Simulation summary

## In3Ga2N5 (space group I-4m2, tetragonal), Ga-site Ge, sublattice concentration 1/10
DFT-r2SCAN results
ΔE_sub: 1.09 eV

## Nb3ReSe8, Nb-site W (site 3 of 3) in a sheet, sublattice concentration 1/9
DFT-PBEsol results
ΔE_sub: 0.87 eV

## Y2Pt3CuGa4 (space group C222, orthorhombic), Y-site Sc, sublattice concentration 1/6
DFT-PBEsol results
ΔE_sub: 0.71 eV

## TiPdGe (space group P31m, trigonal), Ti-site Pt, sublattice concentration 1/9
DFT-HSE06 results
ΔE_sub: 1.47 eV